Task: estimate the DFT (r2SCAN) result for the silver magnesium sulfide AgMg<sub>3</sub>S<sub>4</sub> in No. 221 (remark: metallic, and in good metals electrons carry most of the heat).
Answer: bulk over shear modulus 1.70, longitudinal sound speed 6.42 km/s, transverse sound speed 3.69 km/s, mean sound speed 4.09 km/s, Debye temperature 467 K and minimum lattice thermal conductivity 1.1 W/(m K)

Task: estimate the DFT (r2SCAN) result for ZrTa2P in Cmcm (remark: metallic, and in good metals electrons carry most of the heat).
Answer: bulk over shear modulus 1.79, longitudinal sound speed 5.37 km/s, transverse sound speed 3.03 km/s, mean sound speed 3.37 km/s, Debye temperature 387 K and minimum lattice thermal conductivity 0.95 W/(m K)

Q: What does r²SCAN+rVV10 give for RbMo3Te3 in P6_3/m (remark: metallic, and in good metals electrons carry most of the heat)?
A: The bulk over shear modulus is 1.62, the longitudinal sound speed is 3.08 km/s, the transverse sound speed is 1.79 km/s, the mean sound speed is 1.99 km/s, the Debye temperature is 196 K and the minimum lattice thermal conductivity is 0.41 W/(m K).

Q: What does DFT (r2SCAN) give for Ag<sub>2</sub>NiGeS<sub>4</sub> in No. 1?
A: The bulk over shear modulus is 3.75, the longitudinal sound speed is 4.30 km/s, the transverse sound speed is 1.91 km/s, the mean sound speed is 2.15 km/s, the Debye temperature is 233 K and the minimum lattice thermal conductivity is 0.60 W/(m K).

Q: What does DFT (r2SCAN) give for KBi(NO<sub>3</sub>)Cl<sub>3</sub> in No. 14?
A: The bulk over shear modulus is 2.26, the longitudinal sound speed is 2.90 km/s, the transverse sound speed is 1.53 km/s, the mean sound speed is 1.71 km/s, the Debye temperature is 186 K and the minimum lattice thermal conductivity is 0.44 W/(m K).

Task: estimate the DFT (r2SCAN) result for Mo<sub>8</sub>Ru intermetallic in No. 139 (remark: metallic, and in good metals electrons carry most of the heat).
Answer: bulk over shear modulus 2.37, longitudinal sound speed 6.45 km/s, transverse sound speed 3.35 km/s, mean sound speed 3.75 km/s, Debye temperature 448 K and minimum lattice thermal conductivity 1.2 W/(m K)

Task: estimate the r²SCAN+U result for MnZr<sub>4</sub>(PO<sub>4</sub>)<sub>6</sub> in No. 148.
Answer: bulk over shear modulus 2.19, longitudinal sound speed 7.00 km/s, transverse sound speed 3.73 km/s, mean sound speed 4.17 km/s, Debye temperature 512 K and minimum lattice thermal conductivity 1.4 W/(m K)

Q: What does r²SCAN+rVV10 give for La4Se3S in Cmmm (remark: metallic, and in good metals electrons carry most of the heat)?
A: The bulk over shear modulus is 2.13, the longitudinal sound speed is 4.49 km/s, the transverse sound speed is 2.41 km/s, the mean sound speed is 2.69 km/s, the Debye temperature is 266 K and the minimum lattice thermal conductivity is 0.57 W/(m K).

Task: estimate the DFT (r2SCAN) result for La<sub>3</sub>RhZn intermetallic in No. 69 (remark: metallic, and in good metals electrons carry most of the heat).
Answer: bulk over shear modulus 5.81, longitudinal sound speed 2.96 km/s, transverse sound speed 1.11 km/s, mean sound speed 1.26 km/s, Debye temperature 125 K and minimum lattice thermal conductivity 0.32 W/(m K)

Q: What does DFT (r2SCAN) give for YSc<sub>2</sub>CuAl<sub>3</sub>Ge<sub>2</sub> in No. 38 (remark: metallic, and in good metals electrons carry most of the heat)?
A: The bulk over shear modulus is 1.54, the longitudinal sound speed is 6.13 km/s, the transverse sound speed is 3.62 km/s, the mean sound speed is 4.01 km/s, the Debye temperature is 455 K and the minimum lattice thermal conductivity is 1.1 W/(m K).

Q: What does DFT (r2SCAN) give for the barium copper silicide BaCu<sub>2</sub>Si<sub>3</sub> in No. 63 (remark: metallic, and in good metals electrons carry most of the heat)?
A: The bulk over shear modulus is 1.65, the longitudinal sound speed is 5.36 km/s, the transverse sound speed is 3.11 km/s, the mean sound speed is 3.45 km/s, the Debye temperature is 385 K and the minimum lattice thermal conductivity is 0.90 W/(m K).

Task: estimate the DFT (r2SCAN) result for the iron nickel phosphide Fe<sub>3</sub>NiP<sub>8</sub> in No. 10 (remark: metallic, and in good metals electrons carry most of the heat).
Answer: bulk over shear modulus 1.21, longitudinal sound speed 8.44 km/s, transverse sound speed 5.30 km/s, mean sound speed 5.83 km/s, Debye temperature 741 K and minimum lattice thermal conductivity 1.9 W/(m K)

Q: What does DFT (r2SCAN) give for LaNi2Si in P63/mmc (remark: metallic, and in good metals electrons carry most of the heat)?
A: The bulk over shear modulus is 3.19, the longitudinal sound speed is 4.84 km/s, the transverse sound speed is 2.27 km/s, the mean sound speed is 2.56 km/s, the Debye temperature is 294 K and the minimum lattice thermal conductivity is 0.78 W/(m K).

Task: estimate the DFT (r2SCAN) result for Pd<sub>2</sub>GeAs in No. 26 (remark: metallic, and in good metals electrons carry most of the heat).
Answer: bulk over shear modulus 3.31, longitudinal sound speed 4.41 km/s, transverse sound speed 2.05 km/s, mean sound speed 2.30 km/s, Debye temperature 268 K and minimum lattice thermal conductivity 0.72 W/(m K)

Q: What does r²SCAN+rVV10 give for Sr2Ge2Bi in P4/mbm (remark: metallic, and in good metals electrons carry most of the heat)?
A: The bulk over shear modulus is 1.61, the longitudinal sound speed is 3.72 km/s, the transverse sound speed is 2.17 km/s, the mean sound speed is 2.40 km/s, the Debye temperature is 234 K and the minimum lattice thermal conductivity is 0.48 W/(m K).

Task: estimate the DFT (r2SCAN) result for the barium lutetium oxide BaLu<sub>2</sub>O<sub>4</sub> in No. 63.
Answer: bulk over shear modulus 2.00, longitudinal sound speed 5.03 km/s, transverse sound speed 2.76 km/s, mean sound speed 3.07 km/s, Debye temperature 371 K and minimum lattice thermal conductivity 0.96 W/(m K)